- orthorhombic CoSe2: r²SCAN net magnetic moment μ 0.33 μB/atom
- orthorhombic BaSi2 (space group Pnma): HSE06 theoretical E_gap 1.28 eV [experiment: band gap 1.3 eV (orthorhombic BaSi2 type, 300 K, indirect)]
- Co2Zn (space group No. 164): r2SCAN+rVV10 net magnetic moment μ 0.00 μB/atom
- TiFeZn (space group No. 156): r²SCAN E_f -0.22 eV atom⁻¹
- PdAsS (space group No. 198): r²SCAN incompressibility 110 GPa
- Fr3NaPt2BiSb3 (space group No. 6), (001) facet: r2SCAN+rVV10 surface energy σ 0.24 J m⁻²
- LaMnHfO5 (space group Pbam): r2SCAN+U theoretical E_gap 1.37 eV
- YFeGeSi (space group No. 63): r²SCAN net magnetic moment μ 0.00 μB/atom